Computed values

compound & symmetry & functional & bulk modulus B0 [GPa] & experiment \\
\hline
hafnium niobium nitride (HfNb3N4) & Imm2, orthorhombic & PET-OMat-S (machine-learned potential) & 306 & - \\
Mn-Fe-Co compound MnFe2Co2 & C2/m, monoclinic & PET-OMat-S (machine-learned potential) & 137 & - \\
In2Al2P3As & Cmm2, orthorhombic & PBE+D3(BJ)-ATM & 73 & - \\
Ni-Ir compound NiIr3 & Pm-3m, cubic & SevenNet-l3i5 (machine-learned potential) & 323 & - \\
Mg-Al-Sn compound Mg6AlSn & P-6m2, hexagonal & DFT (PBE) & 43 & - \\
yttrium indium nitride (Y2InN3) & Pmmm, orthorhombic & DFT (PBEsol) & 168 & - \\
bcc lithium metal & - & PET-MAD-S 1.6 (machine-learned potential) & 12 & bulk modulus 11.556 GPa (isothermal, piston-cylinder compression) \\
Al6SbP2As3 & P31m, trigonal & PET-MAD-S 1.6 (machine-learned potential) & 68 & - \\
MnFeNi4Pt2 & I4/mmm & PET-OMat-S (machine-learned potential) & 172 & - \\
calcium magnesium chloride (CaMgCl4) & C2/m, monoclinic & PET-MAD-S 1.6+D3(BJ) (machine-learned potential) & 22 & - \\
In6Ga6AsP2Sb9 & P1, triclinic & PET-MAD-S 1.6+D3(BJ) (machine-learned potential) & 51 & - \\
Mg2Zn2STe3 & Cm, monoclinic & PET-OMAD-S (machine-learned potential) & 45 & - \\
magnesium antimonate & C2/m, monoclinic & PET-OMAD-S (machine-learned potential) & 98 & - \\
Sn3Ge6Se4S2Te3 & Cm, monoclinic & PET-OMAD-S (machine-learned potential) & 40 & - \\
GeC3 & P-4m2 & DFT (PBEsol) & 272 & - \\
Cd2ZnCuGe2O8 & Pm, monoclinic & MACE-MPA-0 (machine-learned potential) & 73 & - \\
Zn8Se2Te3S3 & Pm, monoclinic & PET-MAD-S 1.6 (machine-learned potential) & 59 & - \\
yttrium aluminum indium nitride (YAlIn2N4) & Cmmm, orthorhombic & DFT (PBE) & 172 & - \\
chalcopyrite silver gallium telluride & - & DFT (r2SCAN) & 46 & bulk modulus 35.7 GPa (chalcopyrite) \\
AlGaB2As4 & P-42m & PET-MAD-S 1.6 (machine-learned potential) & 91 & - \\
barium copper oxide (BaCuO3) & P63/mmc, hexagonal & SevenNet-0 (machine-learned potential) & 79 & - \\
ZrTiS2 & P4mm & DFT (PBEsol) & 123 & - \\
In2Ga2P3As & Amm2, orthorhombic & DFT (PBEsol) & 71 & - \\
indium bismuth telluride (In2BiTe3) & P-3m1, trigonal & DFT (PBEsol) & 43 & - \\
Te3Se & Im-3m & PBE+D3 & 60 & - \\
Pd4GeSi3 & Pm & PET-OMat-S (machine-learned potential) & 137 & - \\
rock salt yttrium nitride & Fm-3m, cubic & PET-MAD-S 1.6 (machine-learned potential) & 149 & - \\
Zn4Sn2SiGeO12 & R3 & rigid-ion Morse (force field) & 214 & - \\
barium europium oxide (BaEuO2) & P4/mmm, tetragonal & MACE-MPA-0 (machine-learned potential) & 74 & - \\
Al6As5P & P31m, trigonal & DFT (PBE) & 70 & - \\
YRe2SiB & Cmcm & MACE-MPA-0 (machine-learned potential) & 172 & - \\
InGaAl2O6 & Cm & MACE-MPA-0 (machine-learned potential) & 152 & - \\